Calculated properties

## a free-standing (110) film of 10 cation layers cut from rock salt (Fm-3m) AlN, 2×2 cell, with 5 H2O taken up on each face per 46 Å² cell
PBEsol on r²SCAN+rVV10 geometries results
remark: not checked against measurements; some molecules are loosely bound and turn easily; sensitive to the arrangement of H
abs(E_vac(top face) − E_vac(bottom face)): 0.00 eV